Simulation summary

r2SCAN run on Ta2BC in Cmcm finished: DOS at the Fermi level = 0.32 per eV per atom
r2SCAN run on YbZn₂As₂ in P-3m1, no. 164 finished: DOS at the Fermi level = 0.14 per eV per atom
r2SCAN run on Mg₂Rh₅CuSi₂ in P4/mbm, no. 127 finished: DOS at the Fermi level = 0.40 per eV per atom
r2SCAN run on Ba₃In₂Al₃ in P6₃/mmc, no. 194 finished: DOS at the Fermi level = 0.41 per eV per atom
r2SCAN run on Mg2RhIrSn4 in Amm2 finished: DOS at the Fermi level = 0.30 per eV per atom
r2SCAN run on CeCm₄O₁₀ in I4/mmm, no. 139 finished: DOS at the Fermi level = 0.47 per eV per atom
r2SCAN run on Sr3CaZn in C2/m finished: DOS at the Fermi level = 0.80 per eV per atom
r2SCAN+rVV10 run on K₂Ag₂Te₃ in Cmcm, no. 63 finished: DOS at the Fermi level = 0.075 per eV per atom
r2SCAN+rVV10 run on monoclinic NbTe₂ finished: DOS at the Fermi level = 0.36 per eV per atom
r2SCAN run on ZnGaAl₂ in P4/mmm, no. 123 finished: DOS at the Fermi level = 0.34 per eV per atom
r2SCAN run on Zr6PtZn5 in Immm finished: DOS at the Fermi level = 0.65 per eV per atom
r2SCAN run on TaV₁₄Mo in Cmmm, no. 65 finished: DOS at the Fermi level = 1.27 per eV per atom
r2SCAN run on Y5Cu4Au in P4/mmm finished: DOS at the Fermi level = 0.53 per eV per atom
r2SCAN run on Y₁₁Ir₄In₉ in Cmmm, no. 65 finished: DOS at the Fermi level = 0.51 per eV per atom
r2SCAN run on ThMgZn in P-62m, no. 189 finished: DOS at the Fermi level = 0.49 per eV per atom
r2SCAN run on CaYPt2P2 in P-3m1 finished: DOS at the Fermi level = 0.17 per eV per atom
r2SCAN run on SrNi2Sn in R-3m finished: DOS at the Fermi level = 0.56 per eV per atom
r2SCAN run on YSc₂MgGa₄ in R-3m, no. 166 finished: DOS at the Fermi level = 0.50 per eV per atom
r2SCAN run on Ba₆Mg₅Ag in Cmmm, no. 65 finished: DOS at the Fermi level = 0.81 per eV per atom
r2SCAN run on TiCrMn2 in P4/mmm finished: DOS at the Fermi level = 0.65 per eV per atom
r2SCAN run on YMg4Pd5 in P4/mmm finished: DOS at the Fermi level = 0.41 per eV per atom
r2SCAN run on Ca₂Pt₄SnSi₃ in P-4m2, no. 115 finished: DOS at the Fermi level = 0.37 per eV per atom
r2SCAN run on La₅RuAg₂ in Pbam, no. 55 finished: DOS at the Fermi level = 0.92 per eV per atom
r2SCAN run on Zr₅Co₁₉P₁₂ in P-62m, no. 189 finished: DOS at the Fermi level = 0.42 per eV per atom